rSCAN run on nickel monosilicide (NiSi) [#59] finished: density of states within about 0.2 eV of the Fermi level = 0.268 states/eV per atom, mean Fermi velocity = 5.932 10⁵ m/s
HSE06@PBE run on GaAlO3 [#161], (11-20) surface, film thickness 9.9 Å finished: electron affinity = 4.62 eV
vdW-DF-C09 run on TaNb3P4 [#5], V_{P}^{×} (site 3 of 3), cell size N_atoms = 32 finished: calculated gap between filled and empty levels = 0.000 eV
r2SCAN run on CoAuSi2 [#31], (100) surface, film thickness 7.0 Å finished: work function = 4.86 eV
non-SCC DFTB+LJ (tight binding) run on boron nitride (BN) [#216], (110) surface, film thickness 12.8 Å finished: calculated band gap = 3.75 eV [expt.: bulk BN (zincblende, F-43m): band gap 6.4 eV (300 K, indirect)]
LDA run on cubic BaCl2 [Fm-3m], (111) surface, 4.3 Å film finished: calculated smallest direct gap = 4.961 eV
PBE run on NbMoAs2 [#164] finished: density of states within about 0.4 eV of the Fermi level = 0.476 states/eV per atom
r2SCAN run on alpha-mercury(II) sulfide, As_{S}, substitution level 1/12 finished: substitution energy = 1.32 eV